Calculated properties

At the py-sc-fermi, on r2SCAN's energies with HSE06's band edges level, Sn2Bi2O7 (Cc) (put: donor, on: anion, density: saturated, kelvin: 300, level: hse06-edges) (remark: or less) shows a log10 of the electron carrier density n (cm⁻³) at 300 K of 3.7. According to py-sc-fermi, on r2SCAN's energies with HSE06's band edges, Aurivillius-phase W2Bi2O9 (Pbcn) (put: donor, on: anion, density: saturated, kelvin: 300, level: hse06-edges, depth: 0.3) (remark: with a chosen level of 0.3 eV) has a log10 of the electron carrier density n (cm⁻³) at 300 K of 16.5, a common logarithm of the dissolved donor density ND in atoms per cubic centimetre of 18.3 and a depth of EF below the CBM at 300 K of 0.23 eV.